DFT results

HSE06 on r²SCAN geometries run on InGaZnO4 quenched into the amorphous state at 3 K ps⁻¹, O atom (neighbours Ga at 1.85 Å (which has 4 O), In at 2.14 Å (4 O), Zn at 2.17 Å (4 O), Zn at 2.48 Å (5 O); 1.66 Å from the defect) at an O vacancy (charge +1; the missing O was bonded to 1 In, 1 Ga and 1 Zn; nearest metals In at 1.8 Å, Ga at 2.2 Å, Zn at 2.2 Å, Zn at 2.8 Å and Ga at 3.0 Å) (remark: a learned potential made the glass; it may ionize in a larger cell; this form is never the stable one in HSE06) finished: l = 0 component of the spin population in the atom's PAW augmentation sphere = 0.010 electrons, p-electron spin moment of the atom within its PAW sphere = 0.063 electrons